DFT results

[PBEsol] OH-terminated α-cristobalite SiO2(101) with 4.9 single Si-OH groups per nm², band of the O-H stretch of weakly hydrogen-bonded OH bonded to Si (the lower in wavenumber of 2 such; 3 modes per cell) at the reacting site before the step O-H* + Si(nPr)(OMe)3 → O-Si(OMe)3* + C3H8, lateral cell size 1.6 nm² (remark: such values missed their lab check in r2SCAN+rVV10): harmonic wavenumber (intensity-weighted mean) = 3491 cm-1